Computed values

## BaCu2Ga5 (Immm)
PBEsol results
electronic density of states near the Fermi level (within about 0.2 eV): 0.333 states/eV per atom
G_Hill: 39.64 GPa
Hill-averaged Young's modulus: 99.85 GPa
isotropic Poisson ratio (VRH): 0.259
polycrystalline longitudinal elastic wave velocity vl: 4.184 km/s
isotropic aggregate VS: 2.385 km/s

## MgCdS2 (Pmmn), (010) surface, 15.9 Å film
SCAN+rVV10 results
EA: 3.83 eV

## CaGe2O5 (P-1), H substituting for O (site 1 of 5), 1 in 20
WC results
remark: doubtful: it includes the strain energy of another functional's geometry
substitution energy: 3.70 eV

## Y6P5As (C2/m)
HSEsol results
theoretical band gap: 0.00 eV

## TiMo2RuN4 (P-3m1)
PBEsol results
electronic density of states near the Fermi level (within about 0.2 eV): 0.641 states/eV per atom

## ordered Zr0.5Ti0.5SeTe (P2/m)
PBEsol+DMFT results
largest paramagnetic-state d-shell local moment at long times: 0.089 μ_B
largest equal-time local magnetic moment of any d shell: 1.515 μ_B
quasi-particle mass in units of the bare band mass: 1.090

## Ta4NiP(1 0 1) (P4/mcc), 7.6 Å slab
MACE-MPA-0 (machine-learned potential) results
specific surface energy: 2.31 J/m2

## MgB7 (Imma), Ge substituting for B (site 5 of 5), 1 in 56
BEEF-vdW results
remark: doubtful: it includes the strain energy of another functional's geometry
substitution energy: 4.01 eV

## Mo5Cr4 (I4/mmm)
PBEsol results
electronic density of states near the Fermi level (within about 0.4 eV): 0.797 states/eV per atom

## Ti3Zn2O (P4132)
r2SCAN results
unit-cell parameter a: 6.800 Å

## V3CoNi2 (P4/mmm)
HSE06 results
theoretical band gap: 0.00 eV

## CsCuF3(1 0 1) (P4/mbm), 10.0 Å slab
r2SCAN results
specific surface energy: 0.37 J/m2

## Sr3Rh2Zn (R-3c), La-on-Sr substitution, 1 of 12 replaced
r2SCAN results
electronic density of states near the Fermi level (within about 0.4 eV): 0.442 states/eV per atom

## Ta3WS7Se (Cm), I-on-S substitution (site 6 of 7), 1 of 21 replaced
r2SCAN+rVV10 results
unit-cell parameter a: 5.739 Å
b: 3.313 Å
c: 25.12 Å
mean distance between the dopant and its 3 nearest neighbours: 2.833 Å
volume change per atom: 2.012 %

## HfTiS2Se2 (Pm), sheet, 1 layer
rev-vdW-DF2 results
valence band maximum below the vacuum level: 5.66 eV

## Ge3Se4(0 1 0) (C2/m), 5.6 Å slab
r2SCAN results
EA: 4.49 eV

## HfZrMoN3 (P63mc)
r2SCAN results
electronic density of states near the Fermi level (within about 0.4 eV): 0.459 states/eV per atom

## Li3AlGa2O6 (C2/m)
PBEsol results
static dielectric constant: 14.4

## Nb2GaC (R-3m)
r2SCAN results
V/N: 14.6 Å3/atom

## Co4As3PS4 (Cm)
GW (G0W0@r2SCAN) results
remark: doubtful
theoretical band gap: 0.93 eV

## Mg2Cd4Se3Te3 (Cm), In-on-Mg substitution (next to 3 Se and 1 Te), 1 of 6 replaced
mBEEF results
remark: doubtful: it includes the strain energy of another functional's geometry
substitution energy: 2.20 eV

## Ir2Sn3 (C2/c)
PBEsol results
bulk elastic modulus: 119 GPa

## Al4GaB7P12 (P3m1), far pair
WC results
remark: doubtful: it includes the strain energy of another functional's geometry
pair binding energy (negative = bound): -0.708 eV

## Ti3B4 (Immm), (100) surface, 4.5 Å film
MS-PBEl results
work function Φ: 3.80 eV

## Al2GaP2As(0 1 0) (Imm2), 3.9 Å slab
SevenNet-0+D3(BJ) (machine-learned potential) results
specific surface energy: 0.84 J/m2

## Li3AcBi2 (P-3m1)
PBEsol results
E_f: -0.75 eV/atom

## IrMoO5 (Amm2)
BLYP results
remark: doubtful: the average over energy may be far from the value at the Fermi level itself, and can even change the other way
electronic density of states near the Fermi level (within about 0.4 eV): 0.372 states/eV per atom

## TiPt3Se8 (P-3m1), neutral Se-site vacancy (site 2 of 4), 36-atom supercell, referenced to the pure elements
rVV10 results
ΔEf: 1.65 eV

## Cs2K2ZnBiSb (R3m)
SevenNet-0 (machine-learned potential) results
bulk elastic modulus: 7 GPa

## MgLaSn (I4/mmm)
PBEsol results
remark: without LO-TO splitting
ω_max(Γ): 221 cm^-1

## ordered Cd0.75Zn0.25S0.5Te0.5(11-20) (P3m1), 6.4 Å slab
N12-SX results
EA: 3.32 eV

## YbCuAs2(1 0 0) (P4/nmm), 3.9 Å slab
BLYP results
electronic density of states near the Fermi level (within about 0.2 eV): 0.675 states/eV per atom